First-principles data

formula	case	functional	remark	length of the newly formed Co–N bond in the first product [Å]	Mayer bond order of the first product's new cobalt–nitrogen bond	Hirshfeld partial charge on the Co atom of the first product [e]
gas-phase protolysis Co(acac)2 + (CH3)2NNH2 → Co(CH3N(CH3)NH)(acac) + Hacac	Hacac: acetylacetone (enol), acac: acetylacetonate	ωB97X-D3(BJ)	a ground state's spin is unsure	1.84	1.11	0.36